Relaxed structures from a DFT study of these cases:
- a bilayer of H-MoSeTe (Se-Mo-Te from the bottom) on H-MoSeTe (Te-Mo-Se from the bottom) in AbA BcB stacking; sites lettered from the bottom, anions in capitals
- a bilayer of H-MoSeTe (Se-Mo-Te from the bottom) on H-MoSeTe (Te-Mo-Se from the bottom) midway between AbA BcB and AbA CaC stacking; sites lettered from the bottom, anions in capitals
- a bilayer of H-MoSeTe (Se-Mo-Te from the bottom) on H-MoSeTe (Te-Mo-Se from the bottom) in AbA AbA stacking; sites lettered from the bottom, anions in capitals
- a bilayer of H-MoSeTe (Se-Mo-Te from the bottom) on H-MoSeTe (Te-Mo-Se from the bottom) sliding from AbA BcB to AbA CaC stacking; sites lettered from the bottom, anions in capitals
- a bilayer of H-MoSeTe (Se-Mo-Te from the bottom) on H-MoSeTe (Te-Mo-Se from the bottom) with its upper layer shifted 1/6 of the cell's long diagonal from AbA AbA stacking; sites lettered from the bottom, anions in capitals
- a bilayer of H-MoSeTe (Se-Mo-Te from the bottom) on H-MoSeTe (Te-Mo-Se from the bottom) with its upper layer shifted 5/12 of the cell's long diagonal from AbA AbA stacking; sites lettered from the bottom, anions in capitals

They can include metastable forms, forms that only their symmetry keeps from distorting, and reference structures, such as a clean host or a free molecule. Many lattices were held, and may come from another functional.

A free-standing sheet (2 Mo, 2 Se and 2 Te atoms), relaxed in r2SCAN+rVV10:
6
Lattice="2.9605 -1.7092 0 2.9605 1.7092 0 0 0 25" pbc="T T F"
Te 0 0 7.115
Mo 1.974 0 8.969
Se 0 0 10.578
Se 0 0 14.422
Mo 1.974 0 16.031
Te 0 0 17.885

A free-standing sheet (2 Mo, 2 Se and 2 Te atoms), relaxed in r2SCAN+rVV10 with the layers' lateral shift held:
6
Lattice="2.9605 -1.7092 0 2.9605 1.7092 0 0 0 25" pbc="T T F"
Te 0.004 0 7.259
Mo 1.974 0 9.113
Se 5.917 0 10.721
Se 0.991 0 14.279
Mo 2.96 0 15.887
Te 0.983 0 17.741

A free-standing sheet (2 Mo, 2 Se and 2 Te atoms), relaxed in r2SCAN+rVV10:
6
Lattice="2.9605 -1.7092 0 2.9605 1.7092 0 0 0 25" pbc="T T F"
Te 0 0 7.458
Mo 1.974 0 9.31
Se 0 0 10.919
Se 1.974 0 14.081
Mo 3.947 0 15.689
Te 1.974 0 17.543

A free-standing sheet (2 Mo, 2 Se and 2 Te atoms), relaxed in r2SCAN+rVV10 with the layers' lateral shift held:
6
Lattice="2.9605 -1.7092 0 2.9605 1.7092 0 0 0 25" pbc="T T F"
Te 5.919 0 7.424
Mo 1.974 0 9.277
Se 0.002 0 10.885
Se 2.465 0 14.115
Mo 4.441 0 15.723
Te 2.469 0 17.577

A free-standing sheet (2 Mo, 2 Se and 2 Te atoms), relaxed in r2SCAN+rVV10 with the layers' lateral shift held:
6
Lattice="2.9605 -1.7092 0 2.9605 1.7092 0 0 0 25" pbc="T T F"
Te 0 0 7.399
Mo 1.974 0 9.252
Se 0 0 10.861
Se 2.961 0 14.139
Mo 4.934 0 15.748
Te 2.96 0 17.601

A free-standing sheet (2 Mo, 2 Se and 2 Te atoms), relaxed in rev-vdW-DF2:
6
Lattice="2.952 -1.7043 0 2.952 1.7043 0 0 0 25" pbc="T T F"
Te 0 0 7.124
Mo 1.968 0 8.995
Se 0 0 10.622
Se 0 0 14.378
Mo 1.968 0 16.005
Te 0 0 17.876

A free-standing sheet (2 Mo, 2 Se and 2 Te atoms), relaxed in rev-vdW-DF2 with the layers' lateral shift held:
6
Lattice="2.952 -1.7043 0 2.952 1.7043 0 0 0 25" pbc="T T F"
Te 0.004 0 7.263
Mo 1.968 0 9.134
Se 5.9 0 10.761
Se 0.988 0 14.239
Mo 2.952 0 15.866
Te 0.98 0 17.737

A free-standing sheet (2 Mo, 2 Se and 2 Te atoms), relaxed in rev-vdW-DF2:
6
Lattice="2.952 -1.7043 0 2.952 1.7043 0 0 0 25" pbc="T T F"
Te 0 0 7.472
Mo 1.968 0 9.342
Se 0 0 10.969
Se 1.968 0 14.031
Mo 3.936 0 15.657
Te 1.968 0 17.529

A free-standing sheet (2 Mo, 2 Se and 2 Te atoms), relaxed in rev-vdW-DF2 with the layers' lateral shift held:
6
Lattice="2.952 -1.7043 0 2.952 1.7043 0 0 0 25" pbc="T T F"
Te 5.902 0 7.437
Mo 1.968 0 9.307
Se 0.002 0 10.934
Se 2.458 0 14.066
Mo 4.428 0 15.692
Te 2.462 0 17.564

A free-standing sheet (2 Mo, 2 Se and 2 Te atoms), relaxed in rev-vdW-DF2 with the layers' lateral shift held:
6
Lattice="2.952 -1.7043 0 2.952 1.7043 0 0 0 25" pbc="T T F"
Te -0.001 0 7.408
Mo 1.968 0 9.28
Se 0 0 10.906
Se 2.952 0 14.094
Mo 4.92 0 15.72
Te 2.951 0 17.592

A free-standing sheet (2 Mo, 2 Se and 2 Te atoms), relaxed in optB86b-vdW:
6
Lattice="2.949 -1.7026 0 2.949 1.7026 0 0 0 25" pbc="T T F"
Te 0 0 7.12
Mo 1.966 0 8.992
Se 0 0 10.62
Se 0 0 14.38
Mo 1.966 0 16.008
Te 0 0 17.88

A free-standing sheet (2 Mo, 2 Se and 2 Te atoms), relaxed in optB86b-vdW with the layers' lateral shift held:
6
Lattice="2.949 -1.7026 0 2.949 1.7026 0 0 0 25" pbc="T T F"
Te 0.004 0 7.256
Mo 1.966 0 9.128
Se 5.894 0 10.755
Se 0.987 0 14.245
Mo 2.949 0 15.872
Te 0.979 0 17.744

A free-standing sheet (2 Mo, 2 Se and 2 Te atoms), relaxed in optB86b-vdW:
6
Lattice="2.949 -1.7026 0 2.949 1.7026 0 0 0 25" pbc="T T F"
Te 0 0 7.463
Mo 1.966 0 9.333
Se 0 0 10.962
Se 1.966 0 14.039
Mo 3.932 0 15.665
Te 1.966 0 17.538

A free-standing sheet (2 Mo, 2 Se and 2 Te atoms), relaxed in optB86b-vdW with the layers' lateral shift held:
6
Lattice="2.949 -1.7026 0 2.949 1.7026 0 0 0 25" pbc="T T F"
Te 5.896 0 7.427
Mo 1.966 0 9.298
Se 0.002 0 10.926
Se 2.456 0 14.074
Mo 4.424 0 15.701
Te 2.459 0 17.573

A free-standing sheet (2 Mo, 2 Se and 2 Te atoms), relaxed in optB86b-vdW with the layers' lateral shift held:
6
Lattice="2.949 -1.7026 0 2.949 1.7026 0 0 0 25" pbc="T T F"
Te -0.001 0 7.401
Mo 1.966 0 9.273
Se 0 0 10.9
Se 2.949 0 14.1
Mo 4.915 0 15.727
Te 2.948 0 17.599

A free-standing sheet (2 Mo, 2 Se and 2 Te atoms), relaxed in LDA:
6
Lattice="2.9054 -1.6775 0 2.9054 1.6775 0 0 0 25" pbc="T T F"
Te 0 0 7.157
Mo 1.937 0 9.014
Se 0 0 10.623
Se 0 0 14.377
Mo 1.937 0 15.986
Te 0 0 17.843

A free-standing sheet (2 Mo, 2 Se and 2 Te atoms), relaxed in LDA with the layers' lateral shift held:
6
Lattice="2.9054 -1.6775 0 2.9054 1.6775 0 0 0 25" pbc="T T F"
Te 0.004 0 7.318
Mo 1.937 0 9.175
Se 5.807 0 10.784
Se 0.972 0 14.216
Mo 2.905 0 15.825
Te 0.965 0 17.682

A free-standing sheet (2 Mo, 2 Se and 2 Te atoms), relaxed in LDA:
6
Lattice="2.9054 -1.6775 0 2.9054 1.6775 0 0 0 25" pbc="T T F"
Te 0 0 7.565
Mo 1.937 0 9.421
Se 0 0 11.032
Se 1.937 0 13.969
Mo 3.874 0 15.578
Te 1.937 0 17.436

A free-standing sheet (2 Mo, 2 Se and 2 Te atoms), relaxed in LDA with the layers' lateral shift held:
6
Lattice="2.9054 -1.6775 0 2.9054 1.6775 0 0 0 25" pbc="T T F"
Te 5.808 0 7.526
Mo 1.937 0 9.382
Se 0.003 0 10.993
Se 2.42 0 14.008
Mo 4.358 0 15.617
Te 2.423 0 17.475

A free-standing sheet (2 Mo, 2 Se and 2 Te atoms), relaxed in LDA with the layers' lateral shift held:
6
Lattice="2.9054 -1.6775 0 2.9054 1.6775 0 0 0 25" pbc="T T F"
Te 5.81 0 7.492
Mo 1.937 0 9.349
Se 0.001 0 10.958
Se 2.906 0 14.042
Mo 4.842 0 15.651
Te 2.905 0 17.508

A free-standing sheet (2 Mo, 2 Se and 2 Te atoms), relaxed in r2SCAN+rVV10 with the layers' lateral shift held:
6
Lattice="2.9605 -1.7092 0 2.9605 1.7092 0 0 0 25" pbc="T T F"
Te 2.96 1.705 7.339
Mo 1.974 0 9.193
Se 2.961 -1.704 10.802
Se 2.961 0.422 14.198
Mo 4.934 0.428 15.807
Te 2.96 0.432 17.661
